DFT results

## gaseous FeH(CO)4⁻, singlet, anion of: tetracarbonylhydridoiron
ωB97X-D3(BJ) results
zero-point energy: 1.124 eV

## Ru (space group P63/mmc), cleavage through a sheet of Mg on Ru sites in the (0001) plane, 3.95 Mg per nm² or 1 per 4 primitive cells of the plane, neutral cell, cut between atomic planes 2.13 Å apart
DFT (r2SCAN) results
rigid separation energy (at a rigid opening of 0.25 Å): 0.410 J/m²
rigid separation energy (at a rigid opening of 0.45 Å): 1.041 J/m²
rigid separation energy (at a rigid opening of 0.54 Å): 1.349 J/m²
rigid separation energy (at a rigid opening of 0.65 Å): 1.724 J/m²
rigid separation energy (at a rigid opening of 0.9 Å): 2.525 J/m²
rigid separation energy (at a rigid opening of 1.4 Å): 3.740 J/m²